Calculated properties

| compound | case | theory | remark | solute-to-nearest-Ir distance for the Sn solute [Å] | solute-to-nearest-C distance for the Sn solute [Å] | solute-to-nearest-Si distance for the Sn solute [Å] | Bader charge on the Sn solute atom [e] | local magnetic moment of the Sn solute from Hirshfeld analysis [Bohr magnetons] | site volume of the Sn solute from Voronoi tessellation [Å3] |
|---|---|---|---|---|---|---|---|---|---|
| Sn at the Ir(111)‖3C-SiC(111) coincidence interface, SiC being Si-terminated | most favorable segregation site, 1 solute per 0.77 nm², supercell with 4:3 surface cells, rotation angle 30°, in-plane strains in SiC of 1.9% and 1.9% | r2SCAN | an idealized interface, with no sites tried inside the SiC | 2.65 | 2.81 | 3.00 | 1.11 | 0.00 | 15.5 |